At the r2SCAN level, interstitial hydrogen in a monoclinic HfO2(010) stack between TiN(001) electrodes, enriched by 7.5 O per nm² (interface 1, 10.9 Å between the defect and the outermost electrode plane, in m-phase HfO2, 9.4·10¹³ cm⁻²) (remark: one site in one model) shows a defect charge state q at the Fermi level of the electrode of 1 e, a number of electrons transferred from the defect to the electrode (Bader) of 0.34, a Bader partial charge of H of 0.59 e and a length of the shortest bond formed by the H atom, with O of 0.980 Å.